Computed values

formula	space group	system	theory	remark	result	expt.
AuAsP₂O₇	C2	-	DFT-PBE	-	hole conductivity effective mass (directional harmonic mean) 2.288 mₑ	-
2H-SiC	-	-	DFT (LDA)	-	hole conductivity effective mass (directional harmonic mean) 0.742 mₑ	SiC (α, P63mc): hole mass = 1 m_e (weighted average)
tungsten molybdenum oxide (W₂MoO₉)	P3̄m1	-	DFT-PBEsol	doubtful: the gap is so narrow that the bands may be inverted	hole conductivity effective mass (directional harmonic mean) 1.682 mₑ	-
indium gallium nitride (In₃Ga₂N₅)	R3̄m	-	DFT-PBE	doubtful: the gap is so narrow that the bands may be inverted	hole conductivity effective mass (directional harmonic mean) 0.649 mₑ	-
nickel tin vanadium oxide (NiSnV₂O₈)	C2/m	-	DFT (LDA)	doubtful	hole conductivity effective mass (directional harmonic mean) 2.048 mₑ	-
Li₂SbPO₆	R3̄	-	vdW-DF-C09	-	hole conductivity effective mass (directional harmonic mean) 2.504 mₑ; Voigt–Reuss–Hill shear modulus 103.8 GPa; modulus of elasticity (Hill average) 257.5 GPa; second-order elastic constant C11 307.1 GPa; second-order elastic constant C12 53.08 GPa	-
calcium selenide (CaSe)	Fm3̄m	fixed PbSe cell	DFT-r2SCAN	-	hole conductivity effective mass (directional harmonic mean) 0.469 mₑ	-
InB5N3P3	Amm2	-	PBEsol+D3	-	hole conductivity effective mass (directional harmonic mean) 0.126 mₑ	-
Ge₄SnSiN₈	R3m	-	DFT-PBEsol	-	hole conductivity effective mass (directional harmonic mean) 0.724 mₑ	-
CdB2ZrO6	R-3	-1% biaxial strain in the (0001) plane	DFT-PBE	-	hole conductivity effective mass (directional harmonic mean) 1.208 mₑ; ΔE vs. the undeformed cell 1.966 meV atom⁻¹; average in-plane stress (σxx + σyy)/2 (tensile > 0) -2.597 GPa	-
lithium titanium oxide (Li₄TiO₄)	Cmcm	+2.25% [001]/[010] shear strain	DFT (LDA)	doubtful	hole conductivity effective mass (directional harmonic mean) 2.304 mₑ	-
Y6TaNbO14	C2/m	+1.5% biaxial strain in the (010) plane	DFT-PBE	-	hole conductivity effective mass (directional harmonic mean) 1.730 mₑ; ΔE vs. the undeformed cell 5.496 meV atom⁻¹; average in-plane stress (σxx + σyy)/2 (tensile > 0) 4.521 GPa	-
yttrium indium aluminum nitride (YInAlN₃)	P3m1	-	LDA (VWN)	-	hole conductivity effective mass (directional harmonic mean) 0.714 mₑ	-
gallium aluminum phosphide (Ga₂AlP₃)	P3m1	-	DFT (LDA)	-	hole conductivity effective mass (directional harmonic mean) 0.236 mₑ	-
aluminum indium oxide (AlInO₃)	R3̄c	-	DFT-PBEsol	-	hole conductivity effective mass (directional harmonic mean) 1.997 mₑ	-
Al₃PAsSb	P3m1	P = 2 GPa	PBE+D2	-	hole conductivity effective mass (directional harmonic mean) 0.252 mₑ	-
YGa2Al3N6	P3m1	+3% biaxial strain in the (11-20) plane	DFT-PBEsol	-	hole conductivity effective mass (directional harmonic mean) 0.493 mₑ	-
Al₄PAs₃	Pmm2	-	revPBE	doubtful	hole conductivity effective mass (directional harmonic mean) 0.264 mₑ	-
gold gallium fluoride (AuGaF₄)	Cmmm	-	PBE+D3(BJ)	doubtful: the gap is so narrow that the bands may be inverted	hole conductivity effective mass (directional harmonic mean) 1.987 mₑ	-
CsNbWO6	Imma	-	DFT (LDA)	-	hole conductivity effective mass (directional harmonic mean) 1.548 mₑ	-
zinc gallium aluminum oxide (ZnGaAlO₄)	Imma	(001)-plane biaxial strain: +1.2%	PBE+D3(BJ)	doubtful	hole conductivity effective mass (directional harmonic mean) 1.535 mₑ	-
lead zirconium tin oxide (Pb₂ZrSnO₆)	Pmm2	under uniaxial strain of -1.5% in the [100] direction	DFT-PBE	-	hole conductivity effective mass (directional harmonic mean) 0.964 mₑ; ΔE vs. the undeformed cell 2.077 meV atom⁻¹; uniaxial stress (tension positive) -2.875 GPa	-
copper aluminum titanium oxide (CuAlTi₂O₆)	R3	(0001)-plane biaxial strain: -1.5%	DFT-PBEsol	doubtful: two programs disagree under PBEsol	hole conductivity effective mass (directional harmonic mean) 3.701 mₑ	-
HfZrO4	P-4m2	-	PBEsol+U	doubtful	hole conductivity effective mass (directional harmonic mean) 1.186 mₑ	-